{"compound": "near-interfacial oxygen vacancy in the SiO₂/Si(111) system", "system": "3.3 Å deep in amorphous SiO₂ measured from interface 1, site bonded to 2 Si atoms, Fermi level at the VBM of Si, O₂ molecules as reservoir", "method": "HISS", "remark": "one site in one model; not checked against measurements", "E_f (q = 0) [eV]": 5.31}
{"compound": "NH2NH adsorbed on Ru(0001) precovered with 5.9 CH3 per nm²", "system": "1.02 nm² cell", "method": "optB88-vdW//rev-vdW-DF2", "remark": "the same calculation in rev-vdW-DF2 missed its lab check on clean surfaces", "E_form using NH₃ gas and H₂ gas as references [eV]": 0.44, "coverage-induced change in adsorption energy from the clean surface (positive if weaker) [eV]": 0.37}
{"compound": "SiH₃SiHSiH₃ on Si-terminated NbSi₂(101̄2) with 13.7 preadsorbed Si atoms per nm²", "system": "lateral cell area: 1.53 nm²", "method": "RPBE//rev-vdW-DF2", "remark": "the same calculation in rev-vdW-DF2 missed its lab check on clean surfaces; the layer has a lower arrangement that the search missed", "E_form using SiH₄ gas and H₂ gas as references [eV]": -0.07}
{"compound": "atomic H adsorbed on Al/Ni-terminated NiAl(110) precovered with 3.0 Me-amd per nm²", "system": "1.64 nm² cell, Me-amd: N,N'-dimethylacetamidinate", "method": "RPBE//rev-vdW-DF2", "remark": "the same calculation in rev-vdW-DF2 missed its lab check on clean surfaces", "formation energy with H₂(g) as the reference state [eV]": -0.23}
{"compound": "CH₂CHCH₂ adsorbate on Ni₂Al₃(101̄1), Al-terminated", "method": "optB88-vdW//rev-vdW-DF2", "remark": "the same calculation in rev-vdW-DF2 missed its lab check", "E_form using CH₄ gas and H₂ gas as references [eV]": 1.49}
{"compound": "N vacancy near the interface of SiO2 on Si3N4 (model 2)", "system": "depth 6.3 Å from interface 2 into amorphous Si₃N₄, site bonded to 3 Si, E_F at VBM(a-Si₃N₄), relative to gas-phase N₂ molecules", "method": "HSE06", "remark": "one site in one model; not checked against measurements", "E_f (q = +2) [eV]": 0.41, "E_f (q = +1) [eV]": 1.53, "E_f (q = 0) [eV]": 3.05, "E_f (q = -1) [eV]": 5.66}
{"compound": "In on Si's site near the interface of amorphous SiO2 on amorphous InGaZnO4 (model 2)", "system": "3.0 Å into the amorphous SiO2 from interface 1, at a site bonded to 4 O, Fermi level at the VBM of amorphous InGaZnO4, against tetragonal In and Si", "method": "r2SCAN", "remark": "one site in one model; not checked against measurements", "E_f (q = -1) [eV]": 7.34}
{"compound": "SiH2Cl adsorbed on Ru/Si-terminated CsCl-type RuSi(110) precovered with 16.5 Ru per nm²", "system": "lateral cell area: 0.97 nm²", "method": "rev-vdW-DF2", "remark": "this method missed its lab check on clean surfaces; the program warned about an electronic state; an adsorbed state may be short-lived", "formation energy taking SiH₄(g), HCl(g) and H₂(g) as reference states [eV]": -2.61, "coverage-induced change in adsorption energy from the clean surface (positive if weaker) [eV]": -0.38}
{"compound": "F at an interstitial site in amorphous In-Ga-Zn oxide (In:Ga:Zn = 1:4:1 at. ratio)", "system": "site where it relaxes to a fluoride ion in the -1 charge state, F coordinated to two Ga (1.94, 2.19 Å) and one In (2.22 Å), Fermi level at the CBM, referenced to ½F₂", "method": "r2SCAN", "remark": "a learned potential made the glass; not checked against measurements; one site in one model; includes a lasting rearrangement of the glass", "E_f (q = -1) [eV]": -3.08}
{"compound": "substitutional Ge on an Ga site near the amorphous Al₂O₃/amorphous InGaZnO₄ interface", "system": "0.2 Å into the amorphous InGaZnO4 from interface 2, at a site bonded to 5 O, Fermi level at the VBM of amorphous InGaZnO4, against Ge and α-Ga", "method": "HSE06", "remark": "one site in one model; a hybrid's energy for a metal is a doubtful reference; not checked against measurements", "E_f (q = +1) [eV]": -1.80}
{"compound": "vacancy on the Si site near the interface of SiO₂ on the polar faces of 4H-polytype SiC, model 3", "system": "5.8 Å into the 4H-SiC from interface 1, the Si face, (0001), of 4H-SiC against SiO2, at a site bonded to 4 C, Fermi level at the VBM of 4H-SiC, against Si", "method": "HISS", "remark": "one site in one model; the defect moves or rebonds away from this site; not checked against measurements", "E_f (q = +2) [eV]": 3.80, "E_f (q = 0) [eV]": 7.68}
{"compound": "atomic C adsorbed on Al-terminated γ-TiAl(110) precovered with 13.9 N per nm²", "system": "lateral cell area: 1.37 nm²", "method": "r2SCAN+rVV10//rev-vdW-DF2", "remark": "the same calculation in rev-vdW-DF2 missed its lab check on clean surfaces; the surface itself rearranges; the layer rearranges into a higher form than its reference, and a lower one may exist; the layer has a lower arrangement that the search missed; may include a further rebuilding of the surface; the slab's lower magnetic state isn't used", "E_form using CH₄ gas and H₂ gas as references [eV]": 0.99, "coverage-induced change in adsorption energy from the clean surface (positive if weaker) [eV]": -0.35}
{"compound": "interstitial F in amorphous In-Ga-Zn oxide (In:Ga:Zn = 3:1:1)", "system": "at a site where it rests at charge -1 as a fluoride ion, with F bonded to In at 2.24 Å, In at 2.34 Å, In at 2.47 Å, Fermi level at the conduction band minimum, against ½F2", "method": "HSE06 (relaxed in HSE06)", "remark": "a learned potential made the glass; not checked against measurements; one site in one model", "E_f (q = -1) [eV]": -3.05}
{"compound": "BH2 adsorbed on Rh(100)", "method": "optB88-vdW//rev-vdW-DF2", "remark": "the same calculation in rev-vdW-DF2 missed its lab check", "E_form using BH₃ gas and H₂ gas as references [eV]": -2.46}
{"compound": "cyclo-CH₂CH₂CHCHCH₂CHCHCH adsorbed on Ir(100)", "method": "r2SCAN+rVV10//rev-vdW-DF2", "remark": "the same calculation in rev-vdW-DF2 missed its lab check", "E_form using CH₄ gas and H₂ gas as references [eV]": 5.83}
{"compound": "O-site vacancy in 5:1 In:Zn amorphous oxide (cation atomic ratio)", "system": "mean over 4 sampled sites with 3 In + 1 Zn around O, Fermi level at the conduction band bottom, relative to ½O₂", "method": "HSE06", "remark": "a learned potential made the glass; not checked against measurements", "E_f (q = +2) [eV]": 1.53}
{"compound": "SiH₃SiH₂SiH₂ adsorbed on a PtSi(011) slab (axes b < a < c), Si-terminated and precovered with 6.3 Cl per nm²", "system": "lateral cell area: 1.58 nm²", "method": "rev-vdW-DF2", "remark": "this method missed its lab check on clean surfaces", "E_form using SiH₄ gas and H₂ gas as references [eV]": -0.01, "coverage-induced change in adsorption energy from the clean surface (positive if weaker) [eV]": 1.05}
{"compound": "substitutional In on the As site near the In-terminated InAs(001) surface covered with HfO₂", "system": "5.0 Å into the InAs from interface 2, the lower cation-terminated (001) face of InAs against HfO2, at a site bonded to 4 In, Fermi level at the VBM of InAs, against tetragonal In and grey As", "method": "HISS", "remark": "one site in one model; includes a wider rearrangement of the stack; a hybrid's energy for a metal is a doubtful reference; not checked against measurements", "E_f (q = +3) [eV]": 2.46}
{"compound": "S on Si's site near the interface of pseudomorphic Si0.75Ge0.25 on Si(001)", "system": "2.1 Å into the Si from interface 1, at a site bonded to 4 Si, Fermi level at the VBM of Si0.75Ge0.25, against orthorhombic S8 and Si", "method": "r2SCAN", "remark": "one site in one model; not checked against measurements", "E_f (q = +2) [eV]": 1.16, "E_f (q = +1) [eV]": 1.13, "E_f (q = 0) [eV]": 1.52}
{"compound": "gallium vacancy near the interface of HfO₂ with the (0001) surface of GaN", "system": "depth 6.1 Å in GaN, interface 1, Ga-polar (0001) surface of GaN facing HfO₂, 4 N first neighbours, Fermi level at GaN VBM, relative to α-Ga", "method": "r2SCAN", "remark": "one site in one model; not checked against measurements", "E_f (q = 0) [eV]": 7.46, "E_f (q = -1) [eV]": 8.34, "E_f (q = -2) [eV]": 9.58}
{"compound": "interstitial H in amorphous In-Ga-Mg oxide (In:Ga:Mg = 1:1:1)", "system": "mean over sites, Fermi level at the conduction band minimum, against ½H2", "method": "HSE06 (relaxed in HSE06)", "remark": "a learned potential made the glass; not checked against measurements; some of its traps are shallow in r2SCAN, and may ionise in a larger cell", "E_f (q = -1) [eV]": 0.27}
{"compound": "O vacancy near the interface of amorphous Al₂O₃ on single-layer MoS₂", "system": "depth 2.6 Å in a-Al₂O₃ from interface 2, 3-fold Al-coordinated site, E_F = E_V(1L-MoS₂), O₂ molecule as reference", "method": "r2SCAN+rVV10", "remark": "one site in one model; not checked against measurements", "E_f (q = +1) [eV]": 4.54, "E_f (q = 0) [eV]": 6.36}
{"compound": "CH₂CH₂OH adsorbed on the Mo(110) surface precovered with 1.8 × 10^14 CH₂CHCHCH₂/cm²", "system": "lateral cell area: 1.12 nm²", "method": "RPBE//rev-vdW-DF2", "remark": "the same calculation in rev-vdW-DF2 missed its lab check on clean surfaces; the layer has a lower arrangement that the search missed", "formation energy taking CH₄(g), H₂O(g) and H₂(g) as reference states [eV]": 2.54, "coverage-induced change in adsorption energy from the clean surface (positive if weaker) [eV]": 0.34}
{"compound": "Mo(NH₂)(PF₃)₄ adsorbate on the mixed molybdenum/nitrogen termination of beta-Mo₂N(001)", "method": "r2SCAN+rVV10//rev-vdW-DF2", "remark": "the same calculation in rev-vdW-DF2 missed its lab check; some starts fell apart, so it may be short-lived", "formation energy E_f with respect to solid molybdenum and gaseous HF, PH₃, NH₃ and H₂ [eV]": -12.51}